DFT results

LiBOF2 (space group No. 9); PBE; net spin moment: 0.00 μ_B/atom
sodium lanthanum titanium oxide (NaLaTi2O6) (space group No. 155); r2SCAN; net spin moment: 0.00 μ_B/atom
TlCuS2 (space group Pna21); PBE; net spin moment: 0.00 μ_B/atom
CrV3AsSe3 (space group No. 156); r2SCAN; net spin moment: 0.00 μ_B/atom
cobalt platinum oxide (CoPtO3) (space group No. 65); r²SCAN+U; net spin moment: 0.60 μ_B/atom
intermetallic NaCa2Al6 (space group No. 164); r2SCAN; net spin moment: 0.00 μ_B/atom
lutetium rhenium oxide (Lu5Re2O12) (space group No. 12); PBEsol; net spin moment: 0.00 μ_B/atom
vanadium technetium silicide (V2TcSi) (space group No. 91); r2SCAN; net spin moment: 0.00 μ_B/atom
Mn3CN (space group No. 63); r2SCAN; net spin moment: 0.00 μ_B/atom
barium lead oxide (BaPbO2) (space group No. 43); rev-vdW-DF2; net spin moment: 0.00 μ_B/atom
Ga2(BO3)F3 (space group No. 150); r2SCAN; net spin moment: 0.00 μ_B/atom
V2Mn3Fe4Al3 (space group P-3m1); r2SCAN; net spin moment: 0.00 μ_B/atom